Computed values

SrCu(SO4)2 (P-1) / r2SCAN+U / formation energy: -1.89 eV/atom
Mg<sub>4</sub>AgAu<sub>2</sub> (R-3m, no. 166) / DFT-r2SCAN / formation energy: -0.47 eV/atom
Zr<sub>2</sub>Ni<sub>3</sub>CuIn<sub>2</sub> (P3m1, no. 156) / DFT-r2SCAN / formation energy: -0.39 eV/atom
Cs<sub>2</sub>Ni<sub>3</sub>S<sub>4</sub> (Fmmm, no. 69) / DFT-r2SCAN / formation energy: -0.90 eV/atom